DFT results

Compound & Symmetry & Case & Theory & Result \\
\hline
TiSc₅As₆(010) & C2/m & film thickness 5.7 Å & r²SCAN+SOC & calculated band gap E_g 0.0 eV \\
Fe₂BiLaO₆ & R32 & - & MS-PBEl & total magnetic moment per atom 1.0 μB/atom \\